| compound | space group | system | method | ΔM$_{tot}$ of the cell on adding one Fe atom [μ_B] |
|---|---|---|---|---|
| Nb$_{2}$RuB$_{2}$ | P4/mnc | Fe in an interstitial position | r2SCAN meta-GGA | 0.00 |